{"formula": "p(2×2)-reconstructed Si(100) slab (initially adsorbate-free, tilted dimers) with HCl added at an areal density of 5.1 nm⁻²", "case": "recoil ejection of SiHCl from the surface, individual trajectory after a 6.046 eV surface-normal kick toward the vacuum on SiHCl as a whole, linked to the slab by 2 Si–Si bonds, its Si located 1.93 Å below the uppermost atom, 1.18 nm² cell at 0 K", "xc": "r2SCAN molecular dynamics", "increase in potential energy at t = 291.97 fs [eV]": 4.80}